DFT results

compound  space group  case  functional  result  observed
CsI  Fm-3m  (001) surface, 15.6 Å film  HSE06+D3(BJ)  electron affinity χ 1.3 eV  CsI (Pm-3m): electron affinity = 0.1 eV
rock-salt CsF  -  (110) face, 12.6 Å slab  SevenNet-0+D3(BJ) (machine-learned potential)  surface formation energy 0.4 J/m2  -
tetragonal MoW2  I4/mmm  (001) face, 9.5 Å slab  PBE  surface formation energy 4.2 J/m2  -
trigonal ordered Ga0.5Al0.5P  P3m1  (11-20) face, 5.8 Å slab  PBE  electron affinity χ 4.6 eV  -